First-principles data

Task: estimate the PBEsol result for HfNbC2 [No. 123].
Answer: volume 11.6 Å³ per atom